First-principles data

Crystal, Case, Functional, Remark, Energy of adsorption (negative = exothermic) [eV]
HCHO adsorbed on a Rh(111) slab already carrying 2.5 Me-amd per nm², "1.57 nm² cell, Me-amd: N,N'-dimethylacetamidinate", r2SCAN+rVV10//rev-vdW-DF2, the same calculation in rev-vdW-DF2 missed its lab check on clean surfaces; the slab's lower magnetic state isn't used, -1.48